DFT results

Compound	Case	Functional	Remark	Result
ilmenite SrHfO₃	fully relaxed	DFT (LDA)	not checked against measurements; the ilmenite-type cell's phonons weren't tested	energy relative to the perovskite phase 428.3 meV per formula unit
gas-phase dissociation COCl2⁻ → ClCO⁻ (as loosely held pieces) + Cl	-	ωB97M-V//ωB97X-D3(BJ)	not checked against measurements	dissociation energy at 0 K 1.05 eV
native copper oxide modeled as Cu₂O(100) with 5.6 bridging OH nm⁻²	H2 adsorbed on a full inhibitor layer of ethanol (bound by EtOH + OH* → C2H5O* + H2O; 5.6 per nm²), supercell area 1.43 nm², p_gas = 10 Pa	transition-state theory on r²SCAN+rVV10	this method missed its lab check on layers' densities and losses	log10 of the equilibrium fractional coverage by the intact molecule, ignoring reactions (250 °C) -6.9
Al-doped InGaZnO₄ (R3m, 4% of Zn sites, 4.9×10²⁰ cm⁻³)	crystal with separate Ga and Zn layers, neutral dopants in a periodic supercell, undoped r2SCAN lattice parameters, without SOC	LAK on r²SCAN geometries	not checked against measurements	Fermi level above the conduction band edge (undoped host with as many electrons in rigid bands) 0.762 eV; density of states at the Fermi level (undoped host with as many electrons in rigid bands) 1.2e+21 per eV per cm³
intermediate of the gas-phase oxidative addition Rh(acac)(CO) + SiH2Cl2 → Rh(SiH2Cl)(acac)Cl(CO)	singlet, with both the old and the new bonds; acac: acetylacetonate	PW6B95-D3(BJ)//ωB97X-D3(BJ)	not checked against measurements	enthalpy at 298 K relative to the separated reactants -90.0 kJ/mol
freestanding Hf₀.₅Zr₀.₅O₂ membrane with (112) faces and 8 cation layers, derived from the tetragonal P42/nmc polymorph	Miller indices referred to a 3.6 × 3.6 × 5.2 Å cell, alternating Hf and Zr planes, 2 H₂O adsorbed per 37 Å² cell on each surface	r²SCAN+rVV10	the same calculation in HSE06 missed its lab check; it may have no barrier to the lower form; sensitive to the arrangement of H; only metastable; the k-mesh can miss a band edge	ionisation energy (from the bulk band edge, mean of both faces) 7.13 eV
model native oxide of Mo: a-MoO₃, 4.1 OH nm⁻²	bis(tert-butylimido)bis(dimethylamido)molybdenum adsorbed, supercell area of 1.46 nm²	r²SCAN+rVV10	not checked against measurements; an electron probably moves on adsorption; one patch of a glass that a learned potential made; the adsorbed molecule is an ion	molecular adsorption energy (negative if bound) -1.64 eV
gas-phase reaction Al(NEtMe)3 + H2S → Al(NEtMe)2(SH) + HNEtMe	-	r²SCAN-D4//PBE0-D3(BJ)	not checked against measurements	reaction enthalpy at 298 K -34.0 kJ/mol
hydroxylated w-ZnO(0001) with 5.6 bridging OH nm⁻²	inhibitor layer of aniline (bound by aniline + OH* → C6H6N* + H2O), in-plane cell area 1.44 nm², areal density of 0.7 molecules/nm²	r²SCAN+rVV10	-	mean length of the N-Zn bonds to the surface 1.96 Å; mean Bader charge of a molecule's largest adsorbed fragment -0.69 e; change in the cell's dipole moment from the uninhibited surface (positive if its positive end points outward) -0.49 e Å
adsorbed CH₃N(CH₃)CH₂CHNCH₃ on Si-terminated CoSi₂(111)	-	r²SCAN+rVV10//rev-vdW-DF2	the same calculation in rev-vdW-DF2 missed its lab check on binding energies	harmonic free energy of adsorption at 10 Pa (200 °C) -0.86 eV; harmonic free energy of adsorption at 10 Pa (300 °C) -0.54 eV; harmonic free energy of adsorption at 10 Pa (400 °C) -0.22 eV
H sitting interstitially at the (113) twin boundary in TiSi₂ (C54 structure)	most stable interstitial site, one solute atom per 0.72 nm², with a the shortest axis and c the longest	DFT-r2SCAN	not checked against measurements	segregation energy from an interstitial site in bulk TiSi2 (negative if bound) -0.60 eV
O-site vacancy in 3:1 In:Ga amorphous oxide (cation atomic ratio)	sample-averaged, Fermi level at the conduction band minimum (n-type limit), ½O₂ reference	HSE06 (relaxed in HSE06)	a learned potential made the glass; not checked against measurements	formation energy at the most stable site (charge +2) 1.34 eV; formation energy at the most stable site (charge 0) 2.29 eV
clean (110)-oriented RuAl surface	C atom (in C8H24N4Ta; bonded to 3 H and N; one of 8 alike) of reacted Ta(NMe2)5 (split into C8H24N4Ta (on Al and Ru), C2H5N (on Al and Ru) and H (on Ru)), adsorbate coverage of 1.00 per nm²	r²SCAN+rVV10	other products may be lower	shortest bond length C-H 1.09 Å; longest bond length C-H 1.11 Å; bond length C-N 1.46 Å; height above the adsorbate-free surface's top heavy atom 2.8 Å
non-crystalline Ga-Zn oxide of metal composition Ga:Zn = 5:1	O atom (bonded to 2 Ga and 1 Zn; 3.93 Å from the defect) at interstitial H (charge -1; as H on metal; nearest metals Ga at 1.7 Å, Ga at 2.0 Å, Ga at 2.2 Å, Ga at 2.7 Å and Ga at 2.9 Å)	DFT-r2SCAN	not checked against measurements; a learned potential made the glass; usually not the lowest form at this charge; without the cell's charged background, about 0.2 eV higher per unit of positive charge; with the core hole its sign may differ	initial-state O 1s binding-energy shift (relative to its element's mean in the defect-free film) -0.33 eV; initial-state O 1s binding-energy shift (relative to the same atom without the defect) 0.03 eV
gas-phase dissociative ionization e⁻ + B(allyl)Me2 → BMe2⁺ + allyl + 2 e⁻	-	ωB97M-V//ωB97X-D3(BJ)	not checked against measurements	thermochemical threshold energy at 0 K 9.65 eV
P segregated to the coincidence interface between Rh(111) and N-terminated wurtzite AlN(0001̄)	on the most open Rh position, 1 solute per 0.75 nm², 4:3 surface-cell ratio, 30° in-plane rotation, AlN under -0.1% and -0.1% strain	DFT-r2SCAN	not checked against measurements; an idealized interface, with no sites tried inside the AlN	segregation energy from a substitutional site in bulk Rh (negative if bound) -1.67 eV